{"formula": "Mn", "sg": "R-3m", "case": "(10-11) surface, 10.6 Å film", "xc": "DFT (PBEsol)", "remark": "doubtful", "density of states within about 0.2 eV of the Fermi energy [states/eV per atom]": 1.323, "spin polarisation in the vicinity of the Fermi level [%]": -3.52, "max. atomic spin moment ms [Bohr magnetons]": 1.911}
{"formula": "CoCuInBi (110) surface", "sg": "Pmc21, #26", "case": "16.1 Å thick film", "xc": "BEEF-vdW", "density of states within about 0.2 eV of the Fermi energy [states/eV per atom]": 0.696, "spin polarisation in the vicinity of the Fermi level [%]": -28.64, "max. atomic spin moment ms [Bohr magnetons]": 1.269}
{"formula": "CoNiZnGe", "sg": "F-43m", "case": "(110) surface, 8.1 Å film", "xc": "hybrid DFT (HSE06)", "density of states within about 0.2 eV of the Fermi energy [states/eV per atom]": 0.270, "spin polarisation in the vicinity of the Fermi level [%]": 11.55, "max. atomic spin moment ms [Bohr magnetons]": 1.862}
{"formula": "HfZr2Rh2NiAl3 (010) surface", "sg": "Amm2, #38", "case": "18.2 Å thick film", "xc": "r2SCAN+rVV10", "density of states within about 0.2 eV of the Fermi energy [states/eV per atom]": 0.623}
{"formula": "TaW5Mo4", "sg": "P4/mmm, #123", "xc": "rev-vdW-DF2", "remark": "doubtful", "density of states within about 0.2 eV of the Fermi energy [states/eV per atom]": 0.578}
{"formula": "UPS (100) surface", "sg": "P4/nmm, #129", "case": "9.3 Å thick film", "xc": "PBEsol+SOC", "remark": "doubtful", "density of states within about 0.2 eV of the Fermi energy [states/eV per atom]": 1.626, "max. atomic spin moment ms [Bohr magnetons]": 1.771, "magnitude of the largest atomic orbital magnetic moment [Bohr magnetons]": 1.950}
{"formula": "TiIr4Al5", "sg": "P4/mmm, #123", "xc": "r2SCAN+SOC", "density of states within about 0.2 eV of the Fermi energy [states/eV per atom]": 0.260}
{"formula": "SmCuSi", "sg": "P63/mmc", "case": "(11-20) surface, 4.1 Å film", "xc": "LDA+U", "density of states within about 0.2 eV of the Fermi energy [states/eV per atom]": 1.071, "spin polarisation in the vicinity of the Fermi level [%]": -8.11, "max. atomic spin moment ms [Bohr magnetons]": 5.857}
{"formula": "RhPt2Al3", "sg": "P4/mmm", "case": "(110) surface, 6.2 Å film", "xc": "DFT (PBEsol)", "density of states within about 0.2 eV of the Fermi energy [states/eV per atom]": 0.447}
{"formula": "VPtSe3Te", "sg": "Pm, #6", "case": "two-dimensional crystal, 1 layer thick", "xc": "optB86b-vdW", "density of states within about 0.2 eV of the Fermi energy [states/eV per atom]": 0.380, "spin polarisation in the vicinity of the Fermi level [%]": 69.79, "max. atomic spin moment ms [Bohr magnetons]": 1.082}
{"formula": "SrInN", "sg": "P4/nmm", "case": "(100) surface, 9.6 Å film", "xc": "DFT (PBEsol)", "remark": "doubtful", "density of states within about 0.2 eV of the Fermi energy [states/eV per atom]": 0.259}
{"formula": "Ag5Cu", "case": "(010) surface slab, t_film ≈ 8 Å, surface ∥ parent {11-20}_hex, Zn replacing the outermost Ag", "xc": "hybrid DFT (HSE06)", "density of states within about 0.2 eV of the Fermi energy [states/eV per atom]": 0.292}
{"formula": "Zr4Ag (101) surface", "sg": "I4/m, #87", "case": "10.7 Å thick film", "xc": "DFT (r2SCAN)", "density of states within about 0.2 eV of the Fermi energy [states/eV per atom]": 1.132}
{"formula": "MgMnPd6 (100) surface", "sg": "I4mm, #107", "case": "5.8 Å thick film", "xc": "DFT (PBEsol)", "density of states within about 0.2 eV of the Fermi energy [states/eV per atom]": 0.823, "spin polarisation in the vicinity of the Fermi level [%]": 13.13, "max. atomic spin moment ms [Bohr magnetons]": 4.102}
{"formula": "Co2Ni (001) surface", "sg": "I41/amd, #141", "case": "10.3 Å thick film", "xc": "hybrid DFT (HSE06)", "density of states within about 0.2 eV of the Fermi energy [states/eV per atom]": 0.325, "max. atomic spin moment ms [Bohr magnetons]": 2.137}
{"formula": "MnNi5 (10-10) surface", "sg": "P-62m, #189", "case": "7.4 Å thick film", "xc": "DFT (r2SCAN)", "density of states within about 0.2 eV of the Fermi energy [states/eV per atom]": 0.804, "spin polarisation in the vicinity of the Fermi level [%]": -51.10, "max. atomic spin moment ms [Bohr magnetons]": 3.643}